First-principles data

Within r²SCAN, a free-standing 0.62 nm thick (111) film of NiSi2 in Fm-3m (6 atomic layers, both faces Si-terminated and cut 0.78 Å above the next Ni layer, with 8 H atoms/nm² adsorbed in an ordered layer on the top face, 300 K, current along [1-21]) (remark: not checked against measurements; magnetic here, unlike the bulk, perhaps spuriously) is found to have a conductivity relative to bulk at the same constant relaxation time of 1.02.